r²SCAN+U gives Cs2ZnNiF6 (#166) an average electron effective mass of 16.00 m0. r2SCAN meta-GGA gives bismuth oxide fluoride (#57) an average electron effective mass of 0.52 m0.